DFT results

r²SCAN predicts that an O atom (bonded to 2 In and 1 Ga; 3.21 Å from the defect) at interstitial H (charge +1; as a hydroxyl; nearest metals In at 2.6 Å, In at 2.6 Å, Ga at 2.8 Å, In at 2.8 Å and In at 3.2 Å) in amorphous In-Ga mixed oxide with a molar In-to-Ga ratio of 3:1 (remark: not checked against measurements; a learned potential made the glass; includes a lasting rearrangement of the glass; without the cell's charged background, about 0.2 eV higher per unit of positive charge; with the core hole its sign may differ) has an initial-state O 1s binding-energy shift (relative to its element's mean in the defect-free film) of -0.13 eV and an initial-state O 1s binding-energy shift (relative to the same atom without the defect) of 0.13 eV.